Calculated properties

β-silicon nitride (P63/m), Si self-interstitial, charge -1, spin 1/2, about Cs symmetry, nucleus: N with 3 Si at 1.74 to 1.76 Å, 3.07 Å from the atom with the most spin, mean of 2 alike
functional: r2SCAN on HSE06 geometries
¹⁴N nuclear quadrupole coupling constant: -2.38 MHz
site spin magnetisation (Voronoi-cell integration): 0.023 electrons

sinoite (disilicon dinitride oxide), N vacancy adjacent to the H interstitial, charge +1, spin 1/2, about C1 symmetry, nucleus: N with 3 Si at 1.69 to 1.74 Å, 1.69 Å from the atom with the most spin
functional: r2SCAN on HSE06 geometries
remark: this charge is never the stable one
¹⁴N nuclear quadrupole coupling constant: -1.66 MHz
site spin magnetisation (Voronoi-cell integration): 0.085 electrons

wurtzite gallium nitride (P63mc), As substitutional on Ga, charge +1, spin 1/2, about C3v symmetry, nucleus: N with 4 Ga at 1.93 to 1.95 Å, 3.05 Å from the atom with the most spin, mean of 3 alike
functional: r2SCAN on HSE06 geometries
remark: this charge is never the stable one
¹⁴N nuclear quadrupole coupling constant: -0.16 MHz
site spin magnetisation (Voronoi-cell integration): 0.013 electrons

wurtzite aluminum nitride, Al self-interstitial, charge +2, spin 1/2, about C3v symmetry, nucleus: N with 4 Al at 1.88 to 1.90 Å, 2.71 Å from the atom with the most spin, mean of 3 alike
functional: HSE06
remark: this charge is never the stable one; the sign means little, as η is near 1
¹⁴N nuclear quadrupole coupling constant: 0.21 MHz
η: 0.95